DFT results

r²SCAN on HSE06 geometries predicts that interstitial H in diamond-cubic Ge [Fd-3m] (at the measured lattice, charge 0, spin 1/2, about D3d symmetry, nucleus: Ge with 4 Ge at 2.44 to 2.45 Å, 7.66 Å from the atom with the most spin, mean of 6 alike) (remark: this charge is never the stable one; probably depends on the cell's size; the isotropic part lacks core polarization) has an a_iso(⁷³Ge) of -9.14 MHz and an anisotropic ⁷³Ge hyperfine coupling constant b (A∥ = a + 2b) of -0.10 MHz.